Computed values

- 3C-SiC in F-43m, Cd on C's site: DD-RSH-CAM r$_{min}$(Cd–Si), charge state q = +1 2.35 Å, Cd displacement from the ideal lattice site, charge state +1 0.31 Å, r$_{min}$(Cd–Si), charge state q = 0 2.31 Å, Cd displacement from the ideal lattice site, charge state 0 0.08 Å
- diamond cubic Si in Fd-3m, Cd on Si's site: HSE06 r$_{min}$(Cd–Si), charge state q = -2 2.45 Å, Cd displacement from the ideal lattice site, charge state -2 0.00 Å